Relaxed structures from a DFT study of the aqueous equilibrium [Ce(C4H5O6)(H2O)6]²⁺ ⇌ [Ce(C4H4O6)(H2O)6]⁺ + H⁺; ligand, in any protonation state: L-tartrate

They can include metastable forms and fragments. Learned potentials proposed many of the starting structures.

A dissolved species (4 C, 1 Ce, 19 H and 13 O atoms, charge +2, doublet), relaxed in B3LYP-D4 in a continuum of water:
37
pbc="F F F"
Ce 0.407 -1.218 1
O -2.509 1.297 0.713
C -2.098 0.66 -0.276
O -1.551 -0.491 -0.235
C -2.166 1.307 -1.668
O -1.979 0.353 -2.691
C -1.094 2.417 -1.74
O 0.218 1.914 -1.577
C -1.167 3.143 -3.084
O -2.199 3.596 -3.537
O -0.013 3.265 -3.725
H -3.152 1.78 -1.789
H -1.322 3.173 -0.969
O -1.199 -0.092 2.675
O 1.215 -0.693 -1.381
O 1.815 -0.703 3.103
O -0.147 -3.334 -0.36
O 2.633 -2.528 0.808
O -0.284 -3.095 2.601
O 0.937 1.398 0.988
H 0.477 1.911 -0.624
H -1.495 -0.393 -2.29
H 0.685 2.835 -3.183
H -0.785 0.475 3.343
H -1.77 0.5 2.12
H 2.17 -0.619 -1.528
H 0.831 0.166 -1.666
H 2.303 0.135 3.069
H 2.47 -1.373 3.356
H 0.245 -4.175 -0.076
H 0.055 -3.263 -1.307
H 3.44 -2.062 1.08
H 2.837 -2.919 -0.056
H 0.157 -3.955 2.51
H -0.25 -2.884 3.548
H 0.421 1.846 1.68
H 1.863 1.626 1.171

A dissolved species (4 C, 1 Ce, 21 H and 14 O atoms, charge +2, doublet), relaxed in B3LYP-D4 in a continuum of water:
40
pbc="F F F"
Ce -0.81 0.349 -0.902
O 0.633 0.722 3.606
C 0.552 0.549 2.306
O -0.509 0.695 1.715
C 1.843 0.213 1.56
O 1.562 -0.123 0.221
C 2.669 -0.907 2.241
O 2.947 -0.536 3.581
C 1.953 -2.275 2.185
O 1.457 -2.594 1.058
O 1.93 -2.948 3.231
H 2.445 1.138 1.58
H 3.606 -1.004 1.666
O -1.146 -1.905 0.34
O -3.283 -0.497 -1.172
O 1.033 0.946 -2.65
O 0.304 2.643 -0.381
O 0.555 -1.822 -2.013
O -1.409 -0.532 -3.397
O -1.822 2.178 -2.481
O -2.652 1.737 0.385
H -3.397 -1.456 -1.081
H -1.912 1.797 -3.37
H -2.831 2.638 0.073
H 0.729 -2.588 -1.444
H -0.29 -2.24 0.694
H 0.176 2.939 0.534
H -0.874 -1.345 -3.368
H 0.686 1.086 -3.546
H 2.822 -1.352 4.109
H 1.527 -1.119 0.206
H -0.062 3.353 -0.932
H 1.535 0.431 3.919
H 1.507 1.764 -2.429
H -2.705 2.515 -2.261
H 1.428 -1.521 -2.312
H -2.338 1.839 1.298
H -2.331 -0.829 -3.43
H -1.737 -1.838 1.105
H -3.791 -0.104 -0.443

A dissolved species (4 C, 1 Ce, 17 H and 12 O atoms, charge +2, doublet), relaxed in B3LYP-D4 in a continuum of water:
34
pbc="F F F"
Ce -0.771 0.885 0.968
O 0.379 1.439 -1.294
C -0.035 0.351 -1.778
O -1.004 -0.282 -1.259
C 0.726 -0.309 -2.934
O -0.132 -0.8 -3.937
C 1.642 -1.424 -2.349
O 2.508 -0.902 -1.357
C 0.827 -2.569 -1.74
O -0.061 -3.137 -2.346
O 1.146 -2.917 -0.499
H 1.382 0.441 -3.395
H 2.213 -1.858 -3.185
O -2.264 2.783 0.135
O -0.876 0.976 3.529
O 1.707 0.231 1.151
O -0.798 -1.657 1.487
O 0.507 3.043 1.533
O -3.221 0.207 1.317
H -0.567 -1.61 -3.613
H 3.401 -0.778 -1.713
H 1.914 -2.378 -0.207
H -1.818 3.609 -0.111
H -3.018 3.049 0.686
H -0.077 1.269 3.996
H -1.178 0.185 4.003
H 1.897 -0.468 1.796
H 2.045 -0.107 0.293
H -0.222 -2.172 0.893
H -0.536 -1.915 2.385
H 1.394 2.917 1.909
H 0.07 3.691 2.109
H -3.366 -0.635 1.776
H -3.813 0.843 1.749

A dissolved species (4 C, 1 Ce, 15 H and 11 O atoms, charge +2, doublet), relaxed in B3LYP-D4 in a continuum of water:
31
pbc="F F F"
Ce 0.726 0.26 1.177
O -1.272 -2.633 -1.135
C -1.642 -1.701 -1.826
O -2.797 -1.747 -2.47
C -0.816 -0.43 -2.054
O 0.363 -0.417 -1.284
C -1.629 0.86 -1.801
O -2.636 0.926 -2.795
C -2.266 0.966 -0.399
O -1.513 0.734 0.604
O -3.461 1.292 -0.342
H -0.56 -0.421 -3.127
H -0.921 1.702 -1.899
O 0.684 2.351 2.656
O 2.053 1.951 -0.181
O 0.034 -2.173 1.266
O 1.011 -0.512 3.605
O 2.885 -0.994 0.614
H 1.348 2.432 3.36
H 2.408 1.663 -1.038
H 1.157 -1.458 3.768
H -0.35 -2.423 0.393
H 3.055 -1.842 1.054
H -3.432 1.272 -2.34
H 1.652 -0.048 4.167
H 1.011 -1.046 -1.64
H 0.682 3.21 2.202
H 3.725 -0.508 0.646
H 0.719 -2.832 1.458
H 2.772 2.438 0.252
H -2.986 -0.869 -2.89

A dissolved species (4 C, 1 Ce, 17 H and 12 O atoms, charge +2, doublet), relaxed in B3LYP-D4 in a continuum of water:
34
pbc="F F F"
Ce -0.324 -0.948 -0.123
O -1.996 0.635 -1.071
C -1.805 1.894 -1.08
O -2.674 2.77 -1.217
C -0.338 2.339 -0.857
O 0.562 1.297 -1.231
C -0.106 2.561 0.642
O -0.407 1.33 1.268
C 1.343 2.972 0.903
O 2.184 2.234 1.382
O 1.574 4.224 0.546
H -0.135 3.264 -1.413
H -0.764 3.37 0.995
O 0.262 -3.446 0.127
O -2.649 -1.736 0.713
O -1.465 -2.088 -2.161
O 1.438 -1.436 -1.972
O -0.326 -1.422 2.448
O 2.05 -0.494 0.767
H 0.388 -3.752 1.04
H -3.313 -1.79 0.006
H 2.341 -1.368 -1.624
H -1.08 -2.932 -2.446
H -0.902 -2.131 2.777
H 2.109 0.434 1.083
H -0.269 1.366 2.228
H -2.672 -2.604 1.148
H 0.538 -1.581 2.86
H -1.496 -1.539 -2.961
H 1.393 -2.302 -2.408
H 1.051 -3.742 -0.355
H 0.596 1.212 -2.197
H 2.513 4.453 0.692
H 2.377 -1.046 1.494

A dissolved species (4 C, 1 Ce, 19 H and 13 O atoms, charge +2, doublet), relaxed in B3LYP-D4 in a continuum of water:
37
pbc="F F F"
Ce 0.094 -1.738 -0.068
O -0.523 0.279 1.21
C 0.173 1.311 1.464
O 1.408 1.328 1.655
C -0.596 2.641 1.523
O -1.862 2.477 2.123
C -0.763 3.294 0.122
O -1.053 4.662 0.334
C 0.471 3.135 -0.765
O 0.701 2.108 -1.385
O 1.283 4.17 -0.837
H -0.024 3.345 2.144
H -1.586 2.779 -0.396
O 1.924 -0.422 -1.337
O 1.969 -1.322 1.657
O 1.976 -3.371 -0.753
O -1.049 -0.098 -1.689
O -0.896 -3.276 -1.893
O -2.399 -2.011 0.541
O -0.122 -3.771 1.478
H -0.57 0.757 -1.619
H 2.453 -3.162 -1.572
H 1.954 -0.33 1.722
H 2.799 -0.492 -0.924
H -1.74 -3.003 -2.286
H -2.866 -2.746 0.112
H -0.904 -3.777 2.054
H -2.255 1.663 1.763
H -1.59 4.998 -0.401
H -0.32 -3.493 -2.644
H 0.633 -3.942 2.064
H -2.94 -1.225 0.364
H -0.996 -0.349 -2.625
H 1.737 -4.309 -0.827
H 2.862 -1.563 1.365
H 1.714 0.533 -1.351
H 0.902 4.915 -0.323

A dissolved species (4 C, 1 Ce, 15 H and 11 O atoms, charge +2, doublet), relaxed in B3LYP-D4 in a continuum of water:
31
pbc="F F F"
Ce 1.148 -0.259 -0.051
O -2.923 0.153 1.391
C -3.293 0.352 0.127
O -4.29 0.96 -0.2
C -2.334 -0.251 -0.901
O -1.351 -1.096 -0.334
C -1.559 0.852 -1.651
O -0.638 1.487 -0.767
C -0.71 0.183 -2.757
O -1.228 -0.017 -3.864
O 0.472 -0.149 -2.406
H -2.961 -0.793 -1.627
H -2.258 1.575 -2.09
O 3.308 -0.739 -1.327
O 2.996 -0.51 1.752
O -0.12 0.13 2.148
O 2.033 2.076 0.416
O 1.024 -2.726 0.582
H -3.572 0.557 2.001
H -1.733 -1.91 0.027
H -1.081 2.092 -0.15
H 4.155 -0.487 -0.925
H 3.356 -0.448 -2.252
H 3.129 0.233 2.362
H 2.908 -1.293 2.319
H -1.08 0.185 1.971
H 0.106 0.938 2.634
H 2.624 2.238 1.168
H 1.421 2.829 0.392
H 1.861 -3.219 0.586
H 0.593 -2.944 1.425

A dissolved species (4 C, 1 Ce, 21 H and 14 O atoms, charge +2, doublet), relaxed in B3LYP-D4 in a continuum of water:
40
pbc="F F F"
Ce 0.815 -0.376 1.09
O -0.073 -0.873 -2.955
C -1.25 -0.247 -2.866
O -2.241 -0.617 -3.459
C -1.201 1.021 -2.019
O -0.267 0.915 -0.963
C -2.598 1.497 -1.54
O -3.253 2.235 -2.554
C -3.528 0.369 -1.043
O -3.009 -0.443 -0.205
O -4.708 0.332 -1.429
H -0.847 1.796 -2.72
H -2.402 2.138 -0.663
O -0.84 -1.991 0.022
O 0.602 -1.203 3.527
O 2.116 1.685 -0.058
O -1.519 0.311 1.861
O 2.076 -1.057 -1.079
O 0.931 1.686 2.695
O 3.261 -0.285 1.977
O 1.673 -2.836 1.388
H 2.612 -2.973 1.189
H 1.415 -0.978 -1.796
H 0.565 2.509 2.333
H 2.892 1.433 -0.584
H -2.144 0.146 1.102
H 0.642 -0.501 4.197
H -1.66 -1.478 -0.197
H 3.604 -1.106 2.366
H -2.792 3.079 -2.672
H 1.84 1.906 2.955
H 1.256 -1.865 3.801
H -1.615 1.247 2.093
H -0.513 -2.341 -0.821
H 2.41 2.406 0.521
H 1.198 -3.483 0.843
H 3.931 -0.009 1.332
H 0.433 1.587 -1.047
H -0.15 -1.643 -3.552
H 2.338 -1.991 -1.072

A dissolved species (4 C, 1 Ce, 21 H and 14 O atoms, charge +2, doublet), relaxed in B3LYP-D4 in a continuum of water:
40
pbc="F F F"
Ce -0.274 1.454 -0.275
O 0.725 -0.479 0.945
C 1.616 -1.331 0.642
O 2.489 -1.201 -0.242
C 1.597 -2.645 1.437
O 2.497 -3.581 0.902
C 0.153 -3.224 1.548
O -0.638 -2.417 2.379
C -0.496 -3.405 0.176
O -1.353 -2.659 -0.276
O -0.022 -4.443 -0.49
H 1.875 -2.394 2.477
H 0.239 -4.219 2.009
O -2.669 2.472 -0.715
O -2.172 -0.108 0.608
O 1.665 2.294 1.301
O -0.145 4.068 -0.288
O -1.165 2.257 2.044
O 2.026 1.16 -1.433
O -0.563 -0.484 -1.99
O -0.37 2.413 -2.719
H 2.968 -3.126 0.178
H -0.491 -1.49 2.1
H -0.436 -4.497 -1.374
H -2.627 3.394 -1.016
H -3.212 2.013 -1.376
H -1.976 -1.046 0.4
H -3.055 0.063 0.249
H 2.416 2.622 0.783
H 2.006 1.51 1.761
H 0.192 4.421 -1.127
H 0.425 4.449 0.398
H -1.706 1.558 2.445
H -0.464 2.444 2.688
H 2.315 0.282 -1.061
H 1.966 1.028 -2.391
H -1.2 -0.305 -2.697
H -0.858 -1.316 -1.575
H -1.272 2.623 -3.009
H -0.005 1.846 -3.415

A dissolved species (4 C, 1 Ce, 19 H and 13 O atoms, charge +2, doublet), relaxed in B3LYP-D4 in a continuum of water:
37
pbc="F F F"
Ce 0.002 -1.606 0.729
O -1.324 0.067 -0.535
C -1.627 1.262 -0.224
O -2.078 1.636 0.878
C -1.362 2.315 -1.313
O -1.073 1.703 -2.553
C -0.178 3.21 -0.877
O 1.015 2.471 -0.719
C -0.041 4.384 -1.846
O -0.921 5.211 -1.99
O 1.11 4.406 -2.506
H -2.256 2.951 -1.404
H -0.421 3.649 0.102
O 1.095 -1.85 3.067
O -1.077 -3.669 1.871
O 1.257 0.55 1.241
O -1.71 -0.603 2.348
O 1.258 -1.171 -1.502
O -1.302 -2.985 -1.011
O 1.873 -3.356 0.442
H 1.082 -0.288 -1.866
H 1.198 1.265 0.562
H -0.996 -3.681 2.838
H 1.653 -2.63 3.213
H -1.053 -2.827 -1.935
H 1.236 2.028 -1.555
H -1.936 0.284 1.957
H 1.888 -3.855 -0.391
H -0.967 0.75 -2.364
H 1.132 5.174 -3.11
H -0.759 -4.538 1.578
H 2.193 0.481 1.483
H 2.225 -1.238 -1.452
H 1.945 -4.023 1.144
H -1.321 -3.95 -0.908
H -1.393 -0.434 3.249
H 1.63 -1.093 3.356

A dissolved species (4 C, 1 Ce, 17 H and 12 O atoms, charge +2, doublet), relaxed in B3LYP-D4 in a continuum of water:
34
pbc="F F F"
Ce -0.282 -1.37 -0.101
O 0.542 -0.141 -1.997
C 1.015 1.042 -2.051
O 1.283 1.668 -3.087
C 1.281 1.742 -0.7
O 0.915 0.884 0.378
C 0.502 3.061 -0.618
O -0.895 2.833 -0.749
C 0.788 3.76 0.716
O -0.271 4.007 1.472
O 1.909 4.068 1.066
H 2.355 1.971 -0.651
H 0.863 3.728 -1.414
O -2.192 -2.459 -1.433
O 0.817 -3.2 -1.553
O -0.873 -0.688 2.323
O -2.1 0.4 -0.358
O -0.783 -3.599 1.147
O 1.942 -1.919 1.084
H 1.547 -2.912 -2.124
H -0.664 0.234 2.544
H 2.147 -2.857 1.22
H -2.707 0.482 0.394
H -2.173 -3.421 -1.559
H -0.47 -3.675 2.062
H -1.261 3.378 -1.463
H -0.492 -1.218 3.041
H -3.101 -2.248 -1.166
H 2.085 -1.496 1.947
H 1.622 0.848 1.04
H -1.715 -3.87 1.173
H -1.698 1.292 -0.478
H 1.134 -4.005 -1.113
H -1.071 3.678 1.005

A dissolved species (4 C, 1 Ce, 19 H and 13 O atoms, charge +2, doublet), relaxed in B3LYP-D4 in a continuum of water:
37
pbc="F F F"
Ce -0.824 -1.502 -0.21
O -1.077 0.82 0.527
C -0.422 1.472 1.403
O -0.165 1.083 2.558
C 0.12 2.835 0.941
O -0.418 3.198 -0.314
C 1.654 2.757 0.838
O 2.064 1.89 -0.207
C 2.28 4.15 0.686
O 1.98 5.086 1.398
O 3.209 4.268 -0.254
H -0.139 3.586 1.703
H 2.055 2.352 1.78
O -0.248 -0.174 -2.356
O -3.148 -0.714 -1.029
O -0.618 -1.579 2.348
O 0.556 -3.659 0.079
O 1.63 -0.85 0.1
O -2.53 -3.238 0.666
O -1.441 -3.019 -2.231
H -0.928 2.424 -0.624
H 1.51 2.062 -0.991
H 3.322 3.41 -0.713
H -0.114 0.768 -2.159
H 0.559 -0.453 -2.816
H -3.202 0.226 -1.267
H -3.508 -1.193 -1.793
H -0.427 -0.637 2.602
H 0.114 -2.109 2.702
H 1.353 -3.59 0.63
H 0.076 -4.431 0.419
H 1.836 0.109 0.008
H 2.286 -1.315 -0.441
H -2.867 -3.866 0.007
H -2.254 -3.78 1.422
H -1.389 -2.578 -3.094
H -0.885 -3.81 -2.317

A dissolved species (4 C, 1 Ce, 21 H and 14 O atoms, charge +2, doublet), relaxed in B3LYP-D4 in a continuum of water:
40
pbc="F F F"
Ce 1.303 0.865 -0.07
O -0.042 -1.155 -0.851
C -0.539 -2.083 -0.155
O -0.093 -2.502 0.944
C -1.834 -2.721 -0.678
O -2.104 -2.329 -2.002
C -3.032 -2.363 0.261
O -2.771 -2.675 1.606
C -3.391 -0.884 0.095
O -2.811 0.03 0.665
O -4.386 -0.682 -0.749
H -1.719 -3.816 -0.628
H -3.898 -2.952 -0.073
O 3.843 1.431 -0.274
O 0.734 3.31 0.68
O -0.373 0.464 1.867
O 2.293 -1.238 1.043
O -1.047 1.694 -0.937
O 2.398 1.425 2.28
O 1.652 2.542 -2.047
O 2.347 -0.343 -2.128
H -1.506 -1.581 -2.194
H -1.805 -2.619 1.761
H -4.553 0.275 -0.858
H 4.375 1.394 0.536
H 4.031 2.298 -0.667
H 0.671 3.417 1.642
H -0.15 3.527 0.34
H -0.079 -0.316 2.364
H -1.261 0.218 1.523
H 1.484 -1.807 1.151
H 2.608 -1.041 1.939
H -1.177 1.504 -1.879
H -1.777 1.234 -0.482
H 1.733 1.484 2.984
H 2.86 2.278 2.301
H 1.66 2.114 -2.918
H 0.996 3.253 -2.118
H 3.316 -0.386 -2.102
H 2.044 -1.264 -2.172

A dissolved species (4 C, 1 Ce, 17 H and 12 O atoms, charge +2, doublet), relaxed in B3LYP-D4 in a continuum of water:
34
pbc="F F F"
Ce 1.291 0.954 -0.288
O -0.828 0.498 1.029
C -0.63 -0.75 1.163
O 0.424 -1.309 0.768
C -1.743 -1.595 1.779
O -1.363 -2.941 1.902
C -3.064 -1.442 0.959
O -3.512 -0.111 0.947
C -2.89 -1.976 -0.465
O -3.165 -3.267 -0.57
O -2.528 -1.291 -1.406
H -1.965 -1.174 2.774
H -3.825 -2.057 1.459
O -0.292 0.204 -2.126
O 3.281 0.269 1.191
O -0.094 3.014 -0.96
O 2.976 2.299 -1.663
O 2.663 -0.771 -1.613
O 1.619 2.708 1.569
H -0.531 -3.057 1.407
H -2.733 0.472 0.831
H -2.999 -3.576 -1.482
H 0.12 -0.397 -2.766
H -1.1 -0.261 -1.816
H 3.634 -0.621 1.035
H 3.155 0.333 2.152
H -0.818 2.813 -1.575
H -0.499 3.529 -0.244
H 3.908 2.03 -1.63
H 2.978 3.265 -1.574
H 2.4 -1.694 -1.464
H 2.658 -0.658 -2.578
H 2.492 3.127 1.634
H 0.978 3.435 1.622

A dissolved species (4 C, 1 Ce, 19 H and 13 O atoms, charge +2, doublet), relaxed in B3LYP-D4 in a continuum of water:
37
pbc="F F F"
Ce -1.5 -0.628 -0.184
O -0.034 1.309 -0.556
C 0.799 1.915 0.18
O 0.666 2.144 1.407
C 2.133 2.314 -0.463
O 2.11 2.213 -1.859
C 3.264 1.445 0.184
O 3.404 1.733 1.559
C 3.007 -0.048 -0.034
O 2.864 -0.776 1.068
O 2.898 -0.557 -1.135
H 2.365 3.353 -0.182
H 4.204 1.69 -0.333
O -1.526 0.717 2.042
O -3.325 -1.552 1.393
O -2.207 -0.351 -2.648
O 0.343 -1.57 -1.719
O -2.26 -2.99 -0.961
O 0.139 -1.862 1.332
O -3.351 1.173 -0.377
H -3.514 -2.504 1.369
H -0.723 1.297 1.958
H 1.072 -1.587 1.249
H -2.61 0.486 -2.927
H -3.448 1.666 0.454
H -1.932 -3.741 -0.441
H 0.358 -2.539 -1.761
H 1.423 1.565 -2.095
H -3.274 -1.319 2.334
H 3.027 -0.201 1.848
H -2.039 -3.203 -1.882
H -3.215 1.85 -1.059
H 2.521 1.985 1.907
H 1.266 -1.3 -1.532
H -1.385 0.181 2.838
H -0.059 -1.812 2.281
H -1.463 -0.497 -3.254

A dissolved species (4 C, 1 Ce, 19 H and 13 O atoms, charge +2, doublet), relaxed in B3LYP-D4 in a continuum of water:
37
pbc="F F F"
Ce 0.388 -1.167 0.479
O -1.304 0.982 -3.195
C -0.555 0.616 -2.252
O -0.408 -0.566 -1.85
C 0.189 1.722 -1.493
O 1.053 1.105 -0.558
C -0.854 2.628 -0.769
O -0.278 3.135 0.413
C -1.353 3.773 -1.655
O -1.759 3.471 -2.864
O -1.383 4.913 -1.219
H 0.782 2.321 -2.203
H -1.74 2.019 -0.51
O -2.232 -1.141 0.422
O -0.574 -2.239 2.648
O -0.486 0.795 2.011
O 2.402 -1.544 -1.117
O 2.238 -0.148 1.981
O -0.398 -3.4 -0.564
O 1.933 -3.123 1.239
H 0.038 -2.235 3.402
H 1.845 0.387 2.69
H 2.867 -2.904 1.387
H 0.316 -4.001 -0.83
H -0.438 1.692 1.618
H 2.261 -1.141 -1.988
H -2.665 -1.937 0.77
H -0.498 4.084 0.474
H -1.415 0.676 2.261
H 1.403 1.778 0.052
H -0.961 -3.307 -1.349
H 1.649 -3.589 2.042
H -1.615 2.474 -3.087
H 2.644 -2.466 -1.296
H 2.838 -0.768 2.425
H -1.388 -1.829 2.982
H -2.54 -1.064 -0.496

A dissolved species (4 C, 1 Ce, 17 H and 12 O atoms, charge +2, doublet), relaxed in B3LYP-D4 in a continuum of water:
34
pbc="F F F"
Ce 1.34 -0.325 0.378
O -0.998 2.808 -1.917
C -0.56 2.069 -1.002
O 0.645 1.733 -0.842
C -1.593 1.471 -0.039
O -0.897 0.779 0.98
C -2.514 0.492 -0.833
O -2.934 -0.541 0.029
C -3.723 1.197 -1.455
O -3.5 2.288 -2.147
O -4.841 0.726 -1.317
H -2.194 2.28 0.407
H -1.938 0.053 -1.669
O -0.527 -2.052 -0.078
O 3.7 0.415 -0.333
O 1.596 -1.036 -2.088
O 0.743 -1.365 2.643
O 2.105 1.396 2.097
O 2.575 -2.583 0.434
H -1.526 0.223 1.474
H -3.893 -0.672 -0.098
H -2.515 2.578 -2.116
H -1.449 -1.74 0.042
H -0.475 -2.914 0.363
H 4.124 1.096 0.213
H 4.371 -0.276 -0.454
H 0.891 -1.635 -2.383
H 1.58 -0.294 -2.714
H 1.327 -1.177 3.395
H 0.558 -2.317 2.687
H 2.859 1.169 2.666
H 1.419 1.732 2.697
H 3.028 -2.828 1.256
H 3.216 -2.751 -0.276

A dissolved species (4 C, 1 Ce, 15 H and 11 O atoms, charge +2, doublet), relaxed in B3LYP-D4 in a continuum of water:
31
pbc="F F F"
Ce -1.219 0.153 -0.022
O -0.798 -2.248 0.293
C 0.375 -2.705 0.506
O 0.739 -3.881 0.371
C 1.423 -1.647 0.926
O 0.699 -0.603 1.57
C 2.104 -1.108 -0.352
O 1.07 -0.541 -1.131
C 3.165 -0.061 -0.016
O 4.31 -0.611 0.352
O 2.969 1.141 -0.062
H 2.17 -2.092 1.596
H 2.594 -1.945 -0.872
O -3.378 -0.868 -0.878
O 0.35 2.164 0.018
O -1.119 0.804 -2.502
O -1.984 0.534 2.371
O -2.787 2.22 -0.056
H -2.713 2.773 -0.85
H -0.502 1.516 -2.736
H -2.362 1.393 2.621
H -3.898 -0.396 -1.549
H 1.283 1.852 -0.02
H 1.287 0.022 2.026
H -1.962 1.044 -2.918
H -3.735 2.036 0.039
H 1.372 -0.295 -2.019
H -3.356 -1.795 -1.165
H 0.296 2.756 0.784
H -1.348 0.311 3.069
H 4.956 0.078 0.606

A dissolved species (4 C, 1 Ce, 17 H and 12 O atoms, charge +2, doublet), relaxed in B3LYP-D4 in a continuum of water:
34
pbc="F F F"
Ce 0.357 0.887 0.203
O 0.569 -3.391 -0.317
C -0.73 -3.365 -0.609
O -1.481 -4.301 -0.435
C -1.21 -2.037 -1.197
O -0.164 -1.122 -1.464
C -2.144 -1.334 -0.206
O -1.34 -1.036 0.934
C -2.678 -0.031 -0.849
O -1.991 1.014 -0.603
O -3.69 -0.094 -1.563
H -1.774 -2.282 -2.111
H -2.98 -1.997 0.054
O -0.716 3.075 1.118
O 2.269 2.457 0.948
O 0.33 2.412 -1.89
O 1.647 -1.139 1.16
O 2.401 0.4 -1.332
O 0.218 0.873 2.797
H 3.189 0.037 -0.897
H 0.943 3.164 -1.886
H 1.382 -1.938 0.662
H -0.552 1.335 3.165
H 3.165 2.133 0.766
H -0.139 3.856 1.13
H 2.614 -1.105 1.102
H 0.44 -1.446 -2.149
H -1.501 3.343 0.615
H 2.723 1.141 -1.869
H 2.268 2.701 1.887
H 0.206 -0.01 3.199
H -1.903 -0.729 1.664
H 0.815 -4.267 0.042
H -0.544 2.794 -2.07

A dissolved species (4 C, 1 Ce, 17 H and 12 O atoms, charge +2, doublet), relaxed in B3LYP-D4 in a continuum of water:
34
pbc="F F F"
Ce -0.296 -0.979 -0.102
O -1.998 0.588 -1.04
C -1.814 1.848 -1.071
O -2.688 2.717 -1.217
C -0.347 2.303 -0.864
O 0.557 1.264 -1.236
C -0.104 2.542 0.631
O -0.39 1.316 1.274
C 1.345 2.967 0.871
O 2.196 2.24 1.35
O 1.564 4.216 0.496
H -0.155 3.224 -1.431
H -0.764 3.351 0.982
O 0.294 -3.473 0.168
O -2.645 -1.719 0.711
O -1.418 -2.135 -2.141
O 1.5 -1.456 -1.924
O -0.298 -1.456 2.462
O 2.07 -0.502 0.807
H 0.61 -3.743 1.045
H -3.351 -1.513 0.078
H 2.383 -1.346 -1.534
H -0.835 -2.481 -2.835
H -0.978 -2.063 2.796
H 2.123 0.436 1.096
H -0.226 1.361 2.229
H -2.748 -2.662 0.914
H 0.532 -1.75 2.868
H -2.013 -1.515 -2.595
H 1.503 -2.342 -2.32
H 0.939 -3.832 -0.462
H 0.58 1.171 -2.202
H 2.503 4.452 0.629
H 2.368 -1.029 1.564

A dissolved species (4 C, 1 Ce, 17 H and 12 O atoms, charge +2, doublet), relaxed in B3LYP-D4 in a continuum of water:
34
pbc="F F F"
Ce -0.338 -0.94 -0.136
O -1.974 0.654 -1.129
C -1.78 1.912 -1.119
O -2.643 2.792 -1.262
C -0.315 2.349 -0.865
O 0.587 1.306 -1.226
C -0.112 2.565 0.639
O -0.427 1.333 1.255
C 1.333 2.971 0.93
O 2.166 2.227 1.414
O 1.572 4.227 0.591
H -0.098 3.276 -1.413
H -0.775 3.374 0.983
O 0.272 -3.43 0.136
O -2.669 -1.722 0.681
O -1.488 -2.126 -2.142
O 1.416 -1.425 -1.996
O -0.351 -1.402 2.438
O 2.041 -0.496 0.752
H 0.487 -3.706 1.041
H -3.272 -1.966 -0.039
H 2.318 -1.351 -1.644
H -1.195 -3.034 -2.32
H -0.834 -2.18 2.757
H 2.099 0.427 1.086
H -0.337 1.373 2.22
H -2.694 -2.469 1.3
H 0.521 -1.45 2.861
H -1.412 -1.663 -2.992
H 1.375 -2.299 -2.416
H 1.011 -3.741 -0.411
H 0.628 1.22 -2.192
H 2.509 4.453 0.755
H 2.378 -1.06 1.464

A dissolved species with 12 outer waters (4 C, 1 Ce, 45 H and 26 O atoms, charge +2, doublet), relaxed in B3LYP-D4 in a continuum of water:
76
pbc="F F F"
Ce 0.847 1.049 0.502
O 1.676 -1.11 1.44
C 2.426 -2.057 1.063
O 3.315 -1.997 0.184
C 2.186 -3.414 1.738
O 2.965 -4.421 1.133
C 0.669 -3.772 1.769
O 0.013 -3.077 2.798
C -0.019 -3.554 0.419
O -0.977 -2.788 0.29
O 0.514 -4.223 -0.562
H 2.474 -3.313 2.799
H 0.602 -4.847 1.998
O -1.426 2.281 0.036
O -1.041 -0.299 1.71
O 3.289 1.492 1.52
O 1.385 3.548 0.95
O 0.748 1.567 3.058
O 2.742 0.308 -1.072
O -0.351 -0.46 -1.232
O 0.742 2.275 -2.009
H 3.458 -3.991 0.407
H 0.143 -2.123 2.647
H 0.075 -4.027 -1.486
H -1.44 3.233 -0.229
H -1.961 1.786 -0.625
H -1.291 -1.131 1.267
H -1.862 0.208 1.894
H 3.264 2.461 1.595
H 3.964 1.31 0.847
H 1.468 4.093 0.136
H 0.728 4.033 1.5
H 0.757 0.728 3.544
H -0.044 2.053 3.4
H 3.078 -0.535 -0.671
H 2.394 0.058 -1.958
H -1.264 -0.133 -1.413
H -0.483 -1.351 -0.857
H -0.212 2.356 -2.167
H 1.054 1.668 -2.707
O -0.514 -3.838 -2.857
H -1.318 -3.281 -2.74
H 0.077 -3.374 -3.494
O -1.426 3.015 3.864
H -1.479 3.319 4.782
H -1.237 3.818 3.318
O -3.045 1.595 2.131
H -2.536 1.995 1.387
H -2.666 2.032 2.924
O -2.891 0.464 -1.524
H -3.561 0.254 -0.819
H -3.382 0.799 -2.289
O -4.494 -0.155 0.56
H -4.141 0.445 1.253
H -5.435 0.064 0.485
O 1.222 4.885 -1.472
H 1.206 4.006 -1.918
H 1.802 5.46 -1.993
O -2.793 -2.56 -1.919
H -2.889 -1.592 -1.981
H -2.315 -2.692 -1.076
O 1.255 -2.657 -4.684
H 0.913 -2.659 -5.592
H 2.082 -3.164 -4.729
O 1.301 -0.197 -3.363
H 1.389 -1 -3.92
H 0.603 -0.422 -2.704
O -0.661 4.996 2.167
H -0.458 5.884 2.498
H -1.043 5.121 1.265
O -1.333 4.961 -0.483
H -2.009 5.438 -0.986
H -0.476 5.108 -0.949
O 2.039 -6.992 0.538
H 1.284 -6.885 -0.059
H 2.326 -6.073 0.73
